Within r2SCAN+rVV10, a neutral O monovacancy (4-fold site) in BaPbHf2O6 [Amm2, no. 38] (supercell of 40 atoms) is found to have a computed largest Eg near the Fermi energy of 1.912 eV and a computed energy of the lowest unoccupied state relative to the highest occupied state of 1.912 eV.

A neutral Ge-on-Co antisite in Hf3Co4Ge2Si2 [Immm] (33-atom cell, from the pure elements) was studied in SOGGA (remark: doubtful: it includes the strain energy of another functional's geometry), where its defect formation energy equals 0.99 eV.

Sc incorporated on the Hf sublattice in a sheet of HfSn2Se6 (1/4 substitution) was studied in SevenNet-l3i5 (machine-learned potential), where its substitution energy E_sub equals 0.06 eV.

a (001)-oriented Mg5TiIr6 surface [Immm, no. 71] (6.5 Å thick film) was studied in HISS, where its computed bandgap energy equals 0.00 eV.

TaNb3Ru5Co [Cm] was studied in HSE06 (remark: doubtful: it includes the strain energy of another functional's geometry), where its E_f equals -0.33 eV/atom.

Within HSE06, a (001)-oriented Ni8Sn2Sb surface [Immm, no. 71] (16.4 Å thick film) (remark: doubtful: it includes the strain energy of another functional's geometry) is found to have a surface energy per unit area of 1.82 J/m^2.

In3Se4 [Fd-3m, no. 227] was studied in r²SCAN, where its volume equals 27.7 Å³/atom.

Within r²SCAN, Fe substituting for Rh in Ru5Rh2Al7 [P2/m] (1 in 4) is found to have a length of lattice vector a of 6.645 Å, a lattice parameter b of 3.007 Å, a lattice parameter c of 9.393 Å, a mean dopant-site bond length (CN = 8) of 2.681 Å and a per-atom volume change ΔV/V0 of 0.331 %.

Ru2RhCo3 [P3m1] was studied in r²SCAN (remark: without LO-TO splitting), where its maximum zone-center phonon frequency (no LO-TO splitting) equals 267 cm^-1.

Within SCAN+rVV10, the (11-20) surface of Cd2Hg2STe3 [R3m] (11.2 Å film) is found to have an ionization energy of 5.35 eV.

Within r²SCAN, a (11-20) film of SrAgCu (about 11 Å thick, with Au for the outermost Ag) is found to have a work function of 3.11 eV.

Ti3Cu3S8 [R-3m, no. 166] was studied in HSE06, where its DOS near EF (about ±0.4 eV) equals 0.254 states/eV per atom.